## gas-phase reaction Rh(Me-amd)(C2H4)2 → Rh(C2H4)2 + Me-amd, Me-amd: N,N'-dimethylacetamidinato
a collision-limit estimate on r²SCAN-D4//PBE0-D3(BJ) results
remark: not checked against measurements
upper bound on log10(k∞/s⁻¹) at 200 °C: -15.1
upper bound on log10(k∞/s⁻¹) at 300 °C: -9.1
upper bound on log10(k∞/s⁻¹) at 400 °C: -4.8

## gas-phase reaction Pd(PMe3)2 → Pd(PMe3) + PMe3
a collision-limit estimate on r²SCAN-D4//PBE0-D3(BJ) results
remark: not checked against measurements
upper bound on log10(k∞/s⁻¹) at 200 °C: -0.6
upper bound on log10(k∞/s⁻¹) at 300 °C: 2.7
upper bound on log10(k∞/s⁻¹) at 400 °C: 5.0

## gas-phase reaction YCp2Br → YCp2 + Br
a collision-limit estimate on r²SCAN-D4//PBE0-D3(BJ) results
remark: not checked against measurements
upper bound on log10(k∞/s⁻¹) at 200 °C: -34.5
upper bound on log10(k∞/s⁻¹) at 300 °C: -25.4
upper bound on log10(k∞/s⁻¹) at 400 °C: -18.9

## gas-phase reaction Hf(MeCp)(NEt2)3 → Hf(MeCp)(NEt2)2 + NEt2
a collision-limit estimate on ωB97M(2)//PBE0-D3(BJ) results
remark: not checked against measurements
upper bound on log10(k∞/s⁻¹) at 200 °C: -20.4
upper bound on log10(k∞/s⁻¹) at 300 °C: -13.1
upper bound on log10(k∞/s⁻¹) at 400 °C: -8.1

## the gas-phase reaction PH2Me → PH2 + Me
a collision-limit estimate on ωB97M(2)//PBE0-D3(BJ) results
remark: not checked against measurements
upper bound on log10(k∞/s⁻¹) at 200 °C: -15.7
upper bound on log10(k∞/s⁻¹) at 300 °C: -9.9
upper bound on log10(k∞/s⁻¹) at 400 °C: -5.7

## gas-phase reaction SeMe2 → SeMe + Me
a collision-limit estimate on PBE0-D3(BJ) results
remark: not checked against measurements
upper bound on log10(k∞/s⁻¹) at 200 °C: -10.6
upper bound on log10(k∞/s⁻¹) at 300 °C: -5.6
upper bound on log10(k∞/s⁻¹) at 400 °C: -2.1

## the gas-phase reaction Ru(acac)2(cod) → Ru(acac)(cod) + acac, acac: acetylacetonato, cod: 1,5-cyclooctadiene
a collision-limit estimate on ωB97M-V//PBE0-D3(BJ) results
remark: not checked against measurements
upper bound on log10(k∞/s⁻¹) at 200 °C: -9.9
upper bound on log10(k∞/s⁻¹) at 300 °C: -4.2
upper bound on log10(k∞/s⁻¹) at 400 °C: -0.3

## the gas-phase reaction GeF4(SMe2) → GeF4 + Me2S
a collision-limit estimate on ωB97M-V//PBE0-D3(BJ) results
remark: not checked against measurements; at the collision or kT/h limit
upper bound on log10(k∞/s⁻¹) at 300 °C: 13.1

## gas-phase reaction Ti(NMe2)3(Me-amd) → Ti(NMe2)3 + Me-amd, Me-amd: N,N'-dimethylacetamidinato
a collision-limit estimate on ωB97M-V//PBE0-D3(BJ) results
remark: not checked against measurements; unsure, as CCSD(T) disagrees
upper bound on log10(k∞/s⁻¹) at 200 °C: -19.9
upper bound on log10(k∞/s⁻¹) at 300 °C: -12.9
upper bound on log10(k∞/s⁻¹) at 400 °C: -8.0

## the gas-phase reaction Ta(CF3)Cl4 → Ta(CF3)Cl3 + Cl
a collision-limit estimate on CCSD(T)//PBE0-D3(BJ) results
remark: not checked against measurements
upper bound on log10(k∞/s⁻¹) at 200 °C: -22.2
upper bound on log10(k∞/s⁻¹) at 300 °C: -15.3
upper bound on log10(k∞/s⁻¹) at 400 °C: -10.5

## gas-phase reaction [WOCl4]2 → 2 WOCl4
a collision-limit estimate on ωB97M-V//PBE0-D3(BJ) results
remark: not checked against measurements; at the collision or kT/h limit
upper bound on log10(k∞/s⁻¹) at 200 °C: 13.0

## gas-phase reaction CdEt2 → CdEt + Et
a collision-limit estimate on CCSD(T)//PBE0-D3(BJ) results
remark: not checked against measurements
upper bound on log10(k∞/s⁻¹) at 200 °C: -6.1
upper bound on log10(k∞/s⁻¹) at 300 °C: -1.6
upper bound on log10(k∞/s⁻¹) at 400 °C: 1.5

## gas-phase reaction Ag(tfac) → Ag + tfac, tfac: trifluoroacetylacetonato
a collision-limit estimate on ωB97M-V//PBE0-D3(BJ) results
remark: not checked against measurements
upper bound on log10(k∞/s⁻¹) at 200 °C: -12.5
upper bound on log10(k∞/s⁻¹) at 300 °C: -7.4
upper bound on log10(k∞/s⁻¹) at 400 °C: -3.8

## gas-phase reaction MoO2(NEt2)2 → MoO2(NEt2) + NEt2
a collision-limit estimate on ωB97M(2)//PBE0-D3(BJ) results
remark: not checked against measurements
upper bound on log10(k∞/s⁻¹) at 200 °C: -15.9
upper bound on log10(k∞/s⁻¹) at 300 °C: -9.5
upper bound on log10(k∞/s⁻¹) at 400 °C: -5.0

## gas-phase reaction ReO3(OMe) → ReO3 + OMe
a collision-limit estimate on PBE0-D3(BJ) results
remark: not checked against measurements
upper bound on log10(k∞/s⁻¹) at 200 °C: -24.2
upper bound on log10(k∞/s⁻¹) at 300 °C: -16.7
upper bound on log10(k∞/s⁻¹) at 400 °C: -11.4

## the gas-phase reaction CH2Cl2 → CHCl2 + H
a collision-limit estimate on r²SCAN-D4//PBE0-D3(BJ) results
remark: not checked against measurements
upper bound on log10(k∞/s⁻¹) at 200 °C: -24.5
upper bound on log10(k∞/s⁻¹) at 300 °C: -17.2
upper bound on log10(k∞/s⁻¹) at 400 °C: -12.1

## gas-phase reaction Ti(iPr)Cl3 → TiCl3 + iPr
a collision-limit estimate on r²SCAN-D4//PBE0-D3(BJ) results
remark: not checked against measurements
upper bound on log10(k∞/s⁻¹) at 200 °C: -2.7
upper bound on log10(k∞/s⁻¹) at 300 °C: 1.1
upper bound on log10(k∞/s⁻¹) at 400 °C: 3.7

## gas-phase reaction Te(NMe2)2 → Te(NMe2) + NMe2
a collision-limit estimate on ωB97M(2)//PBE0-D3(BJ) results
remark: not checked against measurements
upper bound on log10(k∞/s⁻¹) at 200 °C: -0.3
upper bound on log10(k∞/s⁻¹) at 300 °C: 3.2
upper bound on log10(k∞/s⁻¹) at 400 °C: 5.7

## gas-phase reaction TiBr2 → TiBr + Br
a collision-limit estimate on ωB97M(2)//PBE0-D3(BJ) results
remark: not checked against measurements
upper bound on log10(k∞/s⁻¹) at 200 °C: -31.5
upper bound on log10(k∞/s⁻¹) at 300 °C: -23.1
upper bound on log10(k∞/s⁻¹) at 400 °C: -17.3

## gas-phase reaction CuCp(PMe3) → CuCp + PMe3
a collision-limit estimate on ωB97M(2)//PBE0-D3(BJ) results
remark: not checked against measurements
upper bound on log10(k∞/s⁻¹) at 200 °C: -8.2
upper bound on log10(k∞/s⁻¹) at 300 °C: -3.5
upper bound on log10(k∞/s⁻¹) at 400 °C: -0.2

## gas-phase reaction ZnHEt → ZnEt + H
a collision-limit estimate on PBE0-D3(BJ) results
remark: not checked against measurements
upper bound on log10(k∞/s⁻¹) at 200 °C: -17.5
upper bound on log10(k∞/s⁻¹) at 300 °C: -11.5
upper bound on log10(k∞/s⁻¹) at 400 °C: -7.3

## gas-phase reaction ZrCl3(OiPr) → ZrCl2(OiPr) + Cl
a collision-limit estimate on PBE0-D3(BJ) results
remark: not checked against measurements
upper bound on log10(k∞/s⁻¹) at 200 °C: -36.3
upper bound on log10(k∞/s⁻¹) at 300 °C: -27.0
upper bound on log10(k∞/s⁻¹) at 400 °C: -20.4

## the gas-phase reaction [In(OEt)]2 → 2 In(OEt)
a collision-limit estimate on PBE0-D3(BJ) results
remark: not checked against measurements
upper bound on log10(k∞/s⁻¹) at 200 °C: 2.5
upper bound on log10(k∞/s⁻¹) at 300 °C: 5.3
upper bound on log10(k∞/s⁻¹) at 400 °C: 7.3

## gas-phase reaction IrBr2 → IrBr + Br
a collision-limit estimate on CCSD(T)//PBE0-D3(BJ) results
remark: not checked against measurements; spin-orbit coupling is treated only roughly
upper bound on log10(k∞/s⁻¹) at 200 °C: -20.4
upper bound on log10(k∞/s⁻¹) at 300 °C: -13.9
upper bound on log10(k∞/s⁻¹) at 400 °C: -9.3